1. B1 SiC: DFT (PBE) (remark: doubtful: it includes the strain energy of another functional's geometry) formation energy from the elements 0.5 eV per atom [measured: SiC (phase not stated): formation enthalpy = -65.3 kJ/mol (298 K, marked uncertain)]
2. Sc₅Al₂N₇ (space group #166): PET-MAD-S 1.6 (machine-learned potential) formation energy from the elements -2.0 eV per atom
3. Ca2TiTeO6 (space group C2/m): DFT (PBEsol) (remark: doubtful: it includes the strain energy of another functional's geometry) formation energy from the elements -2.5 eV per atom
4. Ba₂ScNbS₆ (space group #225): DFT (PBE) formation energy from the elements -1.8 eV per atom
5. RbK₂CrF₇ (space group #127): PBE+U formation energy from the elements -3.0 eV per atom
6. ordered Sn₀.₂₅Ge₀.₂₅Si₀.₅O₂ (space group #38): DFT-LDA (remark: doubtful: it includes the strain energy of another functional's geometry) formation energy from the elements -2.4 eV per atom
7. CrMn₂GaN (space group #123): rSCAN (remark: doubtful: it includes the strain energy of another functional's geometry) formation energy from the elements -0.2 eV per atom
8. Na₃NbS₄ (space group #215): r2SCAN meta-GGA formation energy from the elements -1.3 eV per atom
9. EuSrO₂ (space group #123): r2SCAN meta-GGA (remark: doubtful: it includes the strain energy of another functional's geometry) formation energy from the elements -3.0 eV per atom
10. ordered W₀.₂₅Mo₀.₇₅O₃ (space group #6): optB88-vdW (remark: doubtful: it includes the strain energy of another functional's geometry) formation energy from the elements -2.2 eV per atom
11. Al₂NBr (space group #187): r2SCAN+rVV10 formation energy from the elements -0.6 eV per atom
12. HfGeO4 (space group P-4m2): DFT (PBE) formation energy from the elements -2.3 eV per atom
13. VSbO₅ (space group #38): DFT-LDA formation energy from the elements -2.0 eV per atom
14. fluorite-type Al₂Cu (space group #225): PBE+D3(BJ) (remark: doubtful: it includes the strain energy of another functional's geometry) formation energy from the elements -0.1 eV per atom [measured: Al2Cu (I4/mcm): formation enthalpy = -9.75 kcal/mol, or -0.141 eV/atom (298 K)]
15. TiSi3O8 (space group C2): DFT (PBEsol) formation energy from the elements -2.9 eV per atom
16. CrMoN2 (space group P-3m1): DFT (PBE) formation energy from the elements -0.4 eV per atom
17. AlB₃N₃P (space group #25): MACE-MPA-0+D3(BJ) (machine-learned potential) formation energy from the elements -0.6 eV per atom
18. Pb₃Zr₂O₇ (space group #139): MACE-MPA-0 (machine-learned potential) formation energy from the elements -2.3 eV per atom
19. ordered InSb₀.₂₅As₀.₇₅ (space group #215): PBEsol+D3(BJ) formation energy from the elements -0.1 eV per atom
20. In₂GaSe₃ (space group #71): LAK (remark: doubtful: it includes the strain energy of another functional's geometry) formation energy from the elements -0.4 eV per atom
21. NaLiIn2Se4 (space group C2221): DFT (PBEsol) formation energy from the elements -0.8 eV per atom
22. ordered MgSe₀.₄Te₀.₆ (space group #160): PET-OMAD-S (machine-learned potential) formation energy from the elements -1.0 eV per atom
23. TaTiCrC (space group P-3m1): r2SCAN meta-GGA (remark: doubtful: it includes the strain energy of another functional's geometry) formation energy from the elements -0.1 eV per atom
24. Mg4As2O9 (space group P-3), P-3 order with 67% unlike pairs: MACE-MPA-0 (machine-learned potential) formation energy from the elements -2.1 eV per atom
25. ordered CdSe₀.₃₇₅Te₀.₆₂₅ (space group #6), Pm configuration, 33% heteroatomic pairs: LAK (remark: doubtful: it includes the strain energy of another functional's geometry) formation energy from the elements -0.7 eV per atom
26. ordered PbZr₀.₅Ti₀.₅O₃ (space group #107): MACE-MPA-0 (machine-learned potential) formation energy from the elements -2.5 eV per atom
27. Mg2ZrVS6 (space group R3): PET-OMat-S (machine-learned potential) formation energy from the elements -1.2 eV per atom
28. BiSc6InN8 (space group C2/m): SevenNet-0 (machine-learned potential) formation energy from the elements -1.3 eV per atom
29. MnFe₂Co₂Ni₇ (space group #47): DFT (PBE) formation energy from the elements -0.1 eV per atom
30. InH₂F (space group #123): WC (remark: doubtful: it includes the strain energy of another functional's geometry) formation energy from the elements -0.6 eV per atom
31. Ti5Si3 (space group P63/mcm): DFT (PBE) (remark: doubtful: it includes the strain energy of another functional's geometry) formation energy from the elements -0.8 eV per atom [measured: formation enthalpy = -580 kJ/mol, or -0.75 eV/atom (298 K)]
32. LuScAl₂O₆ (space group #123): DFT (PBE) formation energy from the elements -3.0 eV per atom